With MS2, we obtain for LuYSi<sub>2</sub>O<sub>7</sub> (space group C2) (remark: doubtful: it includes the strain energy of another functional's geometry) an enthalpy of formation of -3.2 eV atom⁻¹.